- bare (0001) face of ruthenium, reaction MoCl5 → MoCl4* + Cl* at a full inhibitor layer of trimethoxy(propyl)silane (bound by Si(nPr)(OMe)3 → SiC6H15O3* + ½ H2; 1.9 per nm²), 1.57 nm² cell: rev-vdW-DF2//r²SCAN+rVV10 (remark: not checked against measurements; the inhibitors move aside, over an unknown barrier) reaction energy (from the separated reactants to the adsorbed products) -3.71 eV
- bare (110) face of molybdenum, reaction MoO2Cl2 → MoO2Cl* + Cl* at a full inhibitor layer of butanoic acid (bound by nPrCOOH → C4H7O* + O* + ½ H2; 3.9 per nm²), 1.54 nm² cell: rev-vdW-DF2//r²SCAN+rVV10 (remark: not checked against measurements; the inhibitors move aside, over an unknown barrier) reaction energy (from the separated reactants to the adsorbed products) -1.08 eV